Simulation summary

Calculations on AuIn4Sb (R-3m, No. 166) with PET-MAD-S 1.6 (machine-learned potential) (remark: without LO-TO splitting) yield an ω_max(Γ) of 131 cm^-1.

Calculations on Ga2AlBAs4 (R3m, No. 160) with GGA-PBEsol (remark: without LO-TO splitting) yield an ω_max(Γ) of 631 cm^-1.

Calculations on Sc5AsSe5 (C2/m, No. 12) with GGA-PBEsol (remark: without LO-TO splitting) yield an ω_max(Γ) of 269 cm^-1.

Calculations on CaLa3Pt2 (Pmc21, No. 26) with r²SCAN (remark: without LO-TO splitting) yield an ω_max(Γ) of 178 cm^-1.

Calculations on MoCoNi2 (Cmcm, No. 63) with MACE-MPA-0 (machine-learned potential) (remark: without LO-TO splitting) yield an ω_max(Γ) of 240 cm^-1.

Calculations on GdRhSi (Pnma, No. 62) with SevenNet-l3i5 (machine-learned potential) (remark: without LO-TO splitting) yield an ω_max(Γ) of 304 cm^-1.

With GGA-PBEsol, we obtain for Na2TlNbO4 (I-42m, No. 121) (remark: without LO-TO splitting) an ω_max(Γ) of 779 cm^-1.

With GGA-PBEsol, we obtain for Ga4AlN3P2 (C2, No. 5) (remark: without LO-TO splitting) an ω_max(Γ) of 632 cm^-1.

Calculations on Mg2Sc2Co (I4/mmm) with GGA-PBEsol (remark: without LO-TO splitting) yield an ω_max(Γ) of 271 cm^-1.

Calculations on Ni4Al (I4/m, No. 87) with EAM (force field) (remark: without LO-TO splitting) yield an ω_max(Γ) of 346 cm^-1.

Calculations on K2Na2ThO4 (C2/m, No. 12) with MACE-MPA-0 (machine-learned potential) (remark: without LO-TO splitting) yield an ω_max(Γ) of 497 cm^-1.

With GGA-PBEsol, we obtain for Sc4Pd2CuIn (R-3m, No. 166) (remark: without LO-TO splitting) an ω_max(Γ) of 232 cm^-1.